First-principles data

Calculations on the reaction Ga(CH3)3(g) → Ga(CH3)2* + CH3* (dissociative adsorption; Ga(CH3)2 goes to the P atom and CH3 to the In atom) at two top atoms that face each other across a trough (bare In and bare P) on clean InP(110) (1.47 nm² cell) with r²SCAN+rVV10 yield a TS bond length of the new Ga-P bond of 2.45 Å, a TS bond length of the new C-In bond of 2.36 Å, a TS bond length of the scissile Ga-C bond of 2.24 Å and a lower limit on ν_i of the TS imaginary mode of 200 cm-1.